Computed values

crystal & space group & case & theory & remark & ΔE_sub [eV] \\
\hline
Sr4OCl6 & P6_3mc & K replacing Sr (10-fold site), 1 out of 16 & LDA & doubtful: it includes the strain energy of another functional's geometry & 4.73 \\
Y4InSnC2 & P-6m2 & Ge substituting for In, 1 in 4 & MACE-MPA-0 (machine-learned potential) & doubtful & -0.24 \\
ordered Sn0.25Si0.75 & P-4m2 & As replacing Sn (site 2 of 2), 1 out of 6 & r2SCAN+SOC & - & 0.15 \\
Y3GeTe2 & C2/m & I replacing Te (site 1 of 3), 1 out of 12 & r²SCAN & - & 1.26 \\
ScCaS2 & R-3m & Mg replacing Ca, 1 out of 7 & TPSS & doubtful: it includes the strain energy of another functional's geometry & 1.73 \\
In4NPAs2 & Pm & O replacing P, 1 out of 4 & r²SCAN & - & -1.70 \\
Bi2Sb2STe5 & Cm & As substituting for Te (site 5 of 5), 1 in 15 & HSE06+D3(BJ) & doubtful: it includes the strain energy of another functional's geometry & 0.83 \\
ScBaAs & P4/nmm & Sb replacing As, 1 out of 8 & r²SCAN & - & 0.62 \\
zeta′-SnAu5 & - & Nb replacing Au (next to 10 Au and 2 Sn), 1 out of 20 & optB86b-vdW & doubtful: it includes the strain energy of another functional's geometry & 0.21 \\
KHBr2 & I4/mcm & S replacing Br, 1 out of 16 & r²SCAN & - & 2.25 \\
Ga4PdSc & P2_1/m & Hg replacing Ga (10-fold site), 1 out of 16 & HSE06 & - & 0.51 \\
Pd7ScSr2P3 & I-4m2 & Ba replacing Sr, 1 out of 4 & OFR2 & doubtful: it includes the strain energy of another functional's geometry & 0.42 \\
FeTa & Pm-3m & vanadium replacing Ta, 1 out of 16 & PBEsol & - & 0.28 \\
RhMg2 & I4/mcm & Ag replacing Mg, 1 out of 16 & PET-MAD-S 1.6 (machine-learned potential) & - & 0.92 \\
Cu2HgSiSe2Te2 & C2 & S substituting for Te, 1 in 8 & r²SCAN & - & -0.55 \\
chalcopyrite AlAgS2 & - & Hf replacing Ag, 1 out of 8 & HSE06 & - & 2.46 \\
hexagonal GeSb4Te7 & P-3m1 & Rh replacing Sb (site 1 of 2), 1 out of 12 & r2SCAN+rVV10 & doubtful & -0.11 \\
AlAgTe2 & I-42d & Sc replacing Ag, 1 out of 10 & MACE-MPA-0 (machine-learned potential) & - & -0.40 \\
AlGa2Ag3Se6 & I-4 & Sn replacing Ga (site 2 of 3), 1 out of 4 & PET-OMat-S (machine-learned potential) & - & 1.07 \\
GaAs & - & In replacing Ga, 1 out of 27 & r2SCAN+D3(BJ) & - & 0.35 \\
MnV5Si2 & P-4m2 & Ni replacing Si, 1 out of 8 & PET-OMat-S (machine-learned potential) & - & 1.26 \\
CoV3 & Pm-3n & Sb replacing Co, 1 out of 8 & PBEsol & - & 0.97 \\
ordered Si0.5Ge0.5 & P-4m2 & Sb replacing Ge (next to 4 Si), 1 out of 32 & r²SCAN & doubtful & 0.99 \\
Sn6AsTe3S2 & C2/m & Bi replacing Sn (site 1 of 2), 1 out of 18 & HSE06 & doubtful: it includes the strain energy of another functional's geometry & 0.01 \\
Ti3AuH3 & Pm-3n & Bi substituting for Ti, 1 in 12 & r2SCAN+D3(BJ)-ATM & - & 3.06 \\
Cd3PbSe2Te2 & Cm & As replacing Te (next to 4 Cd), 1 out of 8 & LDA & doubtful: it includes the strain energy of another functional's geometry & 1.17 \\
Cu2ZnSiSe2Te2 & C2 & Sb substituting for Si, 1 in 4 & r2SCAN+SOC & doubtful: it includes the strain energy of another functional's geometry & 1.10 \\
L12 PtFe3 & - & Cr replacing Fe, 1 out of 24 & PBEsol & doubtful & -0.47 \\
Ir2Si & Pnma & Ru substituting for Ir (site 1 of 2), 1 in 16 & optB88-vdW & doubtful: it includes the strain energy of another functional's geometry & -0.09 \\
Zn4PdBa2Ge3 & C222 & Ga replacing Zn (site 3 of 3), 1 out of 12 & optPBE-vdW & doubtful: it includes the strain energy of another functional's geometry & -0.19 \\
MoP & P3m1 & Pb replacing Mo, 1 out of 18 & HSE06 & - & 6.62 \\
Zn3BaP3 & Pm-3n & Mg replacing Zn, 1 out of 12 & PET-OMAD-S (machine-learned potential) & - & -0.24 \\